First-principles data

| Compound | Space group | Case | Theory | Be–C interatomic distance (4 closest C neighbours) [Å] | k_stretch(Be–C) for the 4 nearest C atoms [eV/Å²] |
|---|---|---|---|---|---|
| C | Fd-3m | Be on C's site, charge -2 | DFT-r2SCAN | 1.64 | 14.6 |